Computed values

r²SCAN predicts that trigonal Sn₃Au₃PdIn₂ (P3m1, No. 156) has a calculated density of 10.19 g/cm^3, an avg. NN distance r_NN of 2.760 Å, a unit cell dimension a of 4.595 Å, a c-axis lattice parameter of 11.44 Å and a ⟨d_NN⟩ (Pd site, 10-fold coordination) of 3.009 Å.
r²SCAN predicts that tetragonal ZrMo₄N₄ (I4/m, No. 87) has a calculated density of 8.805 g/cm^3, an avg. NN distance r_NN of 2.162 Å, a unit cell dimension a of 6.847 Å, a c-axis lattice parameter of 4.273 Å and a ⟨d_NN⟩ (Zr site, 4-fold coordination) of 2.246 Å.